DFT results

Crystal, Symmetry, Method, Result
La4Ni3Si, Pmm2, DFT-r2SCAN, minimum Ni–Ni interatomic distance 2.38 Å; nearest-neighbour Ni–Si distance 2.38 Å; nearest-neighbour La–Ni distance 2.68 Å
Ca2MgPtO6, C2/m, DFT-r2SCAN, nearest-neighbour Pt–O distance 1.94 Å; nearest-neighbour Mg–O distance 2.03 Å; nearest-neighbour Ca–O distance 2.31 Å
Re3Ba5O15F, No. 185, DFT-r2SCAN, nearest-neighbour Re–O distance 1.74 Å; nearest-neighbour Ba–O distance 2.71 Å; nearest-neighbour Ba–F distance 2.77 Å
Rb2U2SnTe6, C2/m, r2SCAN+rVV10, nearest-neighbour U–Te distance 3.05 Å; nearest-neighbour Sn–Te distance 3.17 Å; nearest-neighbour Rb–Te distance 3.64 Å
C12H15ClN4O3, No. 2, r2SCAN+rVV10, nearest-neighbour H–Cl distance 1.97 Å
OsHo2B6, No. 55, DFT-r2SCAN, minimum B–B interatomic distance 1.72 Å; nearest-neighbour Os–B distance 2.33 Å; nearest-neighbour Ho–B distance 2.59 Å
Ga3MnCa3Ge2, No. 189, DFT-r2SCAN, nearest-neighbour Ga–Ge distance 2.74 Å; nearest-neighbour Mn–Ga distance 2.75 Å; nearest-neighbour Ca–Ge distance 3.02 Å
ScCu2LuO2Se2, No. 99, DFT-r2SCAN, nearest-neighbour Sc–O distance 2.10 Å; nearest-neighbour Lu–O distance 2.19 Å; nearest-neighbour Cu–Se distance 2.48 Å
Ag2Rh2La5, No. 64, DFT-r2SCAN, nearest-neighbour La–Rh distance 2.94 Å; nearest-neighbour La–Ag distance 3.22 Å
Cs2Mo3As3, P-6m2, r2SCAN+rVV10, nearest-neighbour Mo–As distance 2.61 Å; nearest-neighbour Cs–As distance 3.53 Å
NiCu2F8, No. 14, r2SCAN+U, nearest-neighbour Cu–F distance 1.75 Å; nearest-neighbour Ni–F distance 1.96 Å
In2BeSe4, No. 82, r2SCAN+rVV10, nearest-neighbour Be–Se distance 2.26 Å; nearest-neighbour In–Se distance 2.60 Å
Na2(OH)I, P21/m, DFT-r2SCAN, nearest-neighbour O–H distance 0.96 Å; nearest-neighbour Na–O distance 2.23 Å; nearest-neighbour H–I distance 2.97 Å
Zr2TiV, Fm-3m, DFT-r2SCAN, nearest-neighbour Zr–Ti distance 2.97 Å; nearest-neighbour Zr–V distance 2.97 Å
Ir5Sc, No. 65, DFT-r2SCAN, minimum Ir–Ir interatomic distance 2.69 Å; nearest-neighbour Sc–Ir distance 2.74 Å
LaIrGe3, I4mm, DFT-r2SCAN, nearest-neighbour Ir–Ge distance 2.41 Å; nearest-neighbour La–Ge distance 3.24 Å
Bi2CmO4I, No. 123, DFT-r2SCAN, nearest-neighbour Bi–O distance 2.25 Å; closest curium–oxygen separation 2.46 Å; nearest-neighbour Bi–I distance 3.66 Å
SnInCo, No. 216, DFT-r2SCAN, nearest-neighbour Co–In distance 2.67 Å; nearest-neighbour Co–Sn distance 2.67 Å
AuPtY2, No. 38, DFT-r2SCAN, nearest-neighbour Y–Pt distance 2.91 Å; nearest-neighbour Pt–Au distance 2.94 Å; nearest-neighbour Y–Au distance 2.94 Å
Ru2MnTi, No. 123, DFT-r2SCAN, nearest-neighbour Mn–Ru distance 2.62 Å; nearest-neighbour Ti–Ru distance 2.62 Å
LaMgNiIn3, Pmma, DFT-r2SCAN, nearest-neighbour Mg–Ni distance 2.56 Å; nearest-neighbour Ni–In distance 2.75 Å; nearest-neighbour La–Ni distance 3.00 Å
YLa5Ca2, No. 139, DFT-r2SCAN, minimum Ca–Ca interatomic distance 3.70 Å; minimum La–La interatomic distance 3.70 Å; nearest-neighbour La–Y distance 3.70 Å
SbTeCl, No. 156, r2SCAN+rVV10, nearest-neighbour Sb–Cl distance 2.93 Å; nearest-neighbour Sb–Te distance 2.95 Å
AgPd3La2Ge4, No. 115, DFT-r2SCAN, nearest-neighbour Pd–Ge distance 2.49 Å; nearest-neighbour Ag–Ge distance 2.61 Å; nearest-neighbour La–Ge distance 3.33 Å
Cu2Mg4Ca, No. 65, DFT-r2SCAN, minimum Cu–Cu interatomic distance 2.37 Å; nearest-neighbour Mg–Cu distance 2.68 Å; nearest-neighbour Ca–Cu distance 3.26 Å
Zr2Cu2GeSiP2, P-4m2, DFT-r2SCAN, nearest-neighbour Cu–P distance 2.41 Å; nearest-neighbour Ge–Si distance 2.55 Å; nearest-neighbour Zr–P distance 2.72 Å
Al3IrRhNiZr3, No. 174, DFT-r2SCAN, nearest-neighbour Ni–Al distance 2.46 Å; nearest-neighbour Ir–Al distance 2.73 Å; nearest-neighbour Rh–Al distance 2.73 Å; nearest-neighbour Zr–Ir distance 2.76 Å
Na2I3Br6, No. 15, r2SCAN+rVV10, nearest-neighbour I–Br distance 2.68 Å; nearest-neighbour Na–Br distance 2.89 Å
LaV(PO4)2, C2/m, r2SCAN+U, nearest-neighbour P–O distance 1.53 Å; nearest-neighbour V–O distance 1.97 Å; nearest-neighbour La–O distance 2.56 Å
Au2VZr5, No. 115, DFT-r2SCAN, minimum Zr–Zr interatomic distance 2.67 Å; nearest-neighbour Zr–V distance 2.73 Å; nearest-neighbour Zr–Au distance 3.01 Å
Ca3BO3P, No. 194, DFT-r2SCAN, nearest-neighbour B–O distance 1.37 Å; nearest-neighbour Ca–O distance 2.34 Å; nearest-neighbour Ca–P distance 2.97 Å
SnZnRb2Cl6, No. 1, r2SCAN+rVV10, nearest-neighbour Zn–Cl distance 2.25 Å; nearest-neighbour Sn–Cl distance 2.52 Å; nearest-neighbour Rb–Cl distance 3.26 Å